TiCoNiZn in F-43m, Pt<sub>Co</sub> center, 1 in 8 by HSEsol -> density of states within about 0.4 eV of the Fermi energy 0.576 states/eV per atom
ZnMoN<sub>2</sub> in P6<sub>3</sub>mc by HSEsol -> computed energy band gap 0.5 eV
YAu<sub>6</sub>Al in C2/m, Va<sub>Al</sub><sup>0</sup> center, 32-atom cell by PBEsol -> average outward breathing displacement of the defect's nearest neighbours -0.029 Å, maximum host-atom displacement Δr<sub>max</sub> 0.095 Å
ordered Cd<sub>0.5</sub>Hg<sub>0.5</sub>Se<sub>0.25</sub>Te<sub>0.75</sub> in Amm2, Te<sub>Cd</sub><sup>0</sup> center (next to 2 Se and 2 Te), 32-atom cell, from the pure elements by TPSS (remark: doubtful: it includes the strain energy of another functional's geometry) -> energy of formation 2.5 eV
TaIrNiZn(1 0 0) surface in I-4m2, 7.8 Å film by r2SCAN -> average nearest-neighbor distance 2.585 Å, z<sub>max</sub> − z<sub>min</sub> of the slab's atomic positions 6.282 Å, closest atom–atom distance 2.507 Å
Pd2B in Pnnm by HSEsol -> computed energy band gap 0.0 eV
rutile-type calcium dichloride, In<sub>Ca</sub> center, 1 in 8 by r2SCAN -> a 6.410 Å, c-axis length 4.172 Å, mean dopant–neighbour distance over the 6 closest atoms 2.763 Å, relative variation of the volume per atom 0.354 %
Na<sub>2</sub>InRhO<sub>4</sub> in P2/m, Mg<sub>Na</sub> center (site 1 of 2), 1 in 8 by r2SCAN -> substitution energy -0.4 eV
CsCl-type ruthenium monoaluminide, Gd<sub>Ru</sub> center, 12.5% Gd by optB88-vdW+U -> density of states within about 0.4 eV of the Fermi energy 0.500 states/eV per atom, spin polarization near E<sub>F</sub> 2.24 %, M<sub>tot</sub> per cell 7.268 μB, highest spin magnetic moment among all atomic sites 6.935 μB
Sc<sub>2</sub>FeAl<sub>4</sub>Ge<sub>2</sub> in I4/mmm by PBEsol (remark: without LO-TO splitting) -> highest phonon wavenumber at q = 0 (without LO–TO splitting) 400 cm-1
Hf<sub>5</sub>Rh<sub>4</sub>Zn(1 0 1) surface in P4/mmm, 12.9 Å film by r2SCAN -> density of states within about 0.2 eV of the Fermi energy 0.695 states/eV per atom
Ti2Co2NiSi4 in P-3m1 by PET-OMat-S (machine-learned potential) -> elastic stiffness c44 73.36 GPa, Voigt-Reuss-Hill Poisson ratio ν<sub>VRH</sub> 0.318
SrPdCuGe2(100) surface in I-4m2, film 8.6 angstroms in thickness by HSE12 -> density of states within about 0.2 eV of the Fermi energy 0.450 states/eV per atom
Cs<sub>2</sub>CaZn<sub>2</sub>SeS<sub>3</sub> in Cm by PET-OMAD-S+D3(BJ) (machine-learned potential) -> formation energy -1.4 eV per atom
UPd5Al2 in I4/mmm, Sn substituting for Al, 25% Sn by HSE06 -> density of states within about 0.4 eV of the Fermi energy 0.218 states/eV per atom, spin polarization near E<sub>F</sub> 14.03 %, M<sub>tot</sub> per cell 4.16 μB, highest spin magnetic moment among all atomic sites 1.928 μB
Zr2TiS2Se4 in P3m1, Ta substituting for Zr (next to 6 Se), 1 in 8 by rVV10 -> density of states within about 0.4 eV of the Fermi energy 0.370 states/eV per atom
Pd<sub>2</sub>P(0 1 0) surface in Cmc2<sub>1</sub>, 8.3 Å film by rev-vdW-DF2 -> workfunction 5.2 eV
V<sub>2</sub>NbMoTe<sub>8</sub> in Pmm2, Sn<sub>V</sub> center (site 1 of 2), 1 in 4 by r2SCAN+rVV10 -> a 3.674 Å, unit cell dimension b 14.00 Å, c-axis length 6.351 Å, mean dopant–neighbour distance over the 6 closest atoms 2.950 Å, relative variation of the volume per atom 4.093 %
H<sub>2</sub>HgNCl in Pmma by HSE06+D3 -> volume per atom 15 Å^3/atom
NiSbTe(0 0 1) surface in P2<sub>1</sub>3, 12.5 Å film by HSEsol -> computed energy band gap 0.0 eV
infinite-layer CaFeO<sub>2</sub> in P4/mmm by PBEsol+DMFT -> largest paramagnetic-state d-shell local moment at long times 3.877 μB, largest instantaneous d-shell magnetic moment 3.893 μB
Cu<sub>3</sub>VSTe<sub>3</sub> in R3m by TASK -> hole effective mass m<sub>h</sub>* harmonically averaged over directions 0.428 m_0
CaTl<sub>2</sub>O<sub>4</sub> in Cmcm, Pb<sub>Tl</sub> center, 1 in 12 by HSE06 -> computed maximum bandgap in the neighbourhood of the Fermi energy 0.783 eV, computed occupied-unoccupied gap 0.000 eV
Mg<sub>4</sub>Cu<sub>2</sub>Zn(0001) surface in R-3m, 14.1 Å film by N12 -> workfunction 3.1 eV
CoNiAl<sub>6</sub> in R3m, Va<sub>Al</sub><sup>0</sup> center (site 1 of 6), 32-atom cell by r2SCAN -> density of states within about 0.4 eV of the Fermi energy 0.530 states/eV per atom, spin polarization near E<sub>F</sub> -26.55 %, M<sub>tot</sub> per cell 7.437 μB, highest spin magnetic moment among all atomic sites 1.711 μB
ZrTi7Se8 in Cm by r2SCAN -> formation energy -1.3 eV per atom
Cu3Au-type Pt<sub>3</sub>Sn, Cd<sub>Sn</sub> center, 1 in 8 by r2SCAN -> a 4.021 Å, mean dopant–neighbour distance over the 12 closest atoms 2.851 Å, relative variation of the volume per atom -0.307 %
Co<sub>3</sub>NiS<sub>8</sub> in C2/m by LDA (remark: doubtful: it includes the strain energy of another functional's geometry) -> formation energy -0.7 eV per atom
La<sub>2</sub>Co<sub>4</sub>Ge<sub>3</sub>P in P4mm, K<sub>La</sub> center (next to 8 Co, 6 Ge, 4 La and 4 P), 1 in 6 by PBEsol -> density of states within about 0.4 eV of the Fermi energy 0.756 states/eV per atom, spin polarization near E<sub>F</sub> 9.21 %, M<sub>tot</sub> per cell 3.51 μB, highest spin magnetic moment among all atomic sites 0.526 μB
Mo<sub>2</sub>RuNiSi<sub>2</sub> in R3m, Va<sub>Ru</sub><sup>0</sup> center, 24-atom cell by r2SCAN -> average outward breathing displacement of the defect's nearest neighbours -0.259 Å, maximum host-atom displacement Δr<sub>max</sub> 1.124 Å
FePt<sub>3</sub>Ga in C2/c by HISS -> density of states within about 0.2 eV of the Fermi energy 0.254 states/eV per atom, spin polarization near E<sub>F</sub> -19.84 %, highest spin magnetic moment among all atomic sites 3.735 μB
BaMgAg in Pnma, (001) surface, 17.9 Å film by r2SCAN -> surface energy σ 0.6 J m⁻²